{"formula": "AgV2(P2O7)2", "sg": "P-1", "xc": "r2SCAN+U", "average volume of silver atoms by Bader partitioning [Å3]": 21.7, "average volume of vanadium atoms by Bader partitioning [Å3]": 7.3, "average volume of phosphorus atoms by Bader partitioning [Å3]": 2.8, "average volume of oxygen atoms by Bader partitioning [Å3]": 14.9}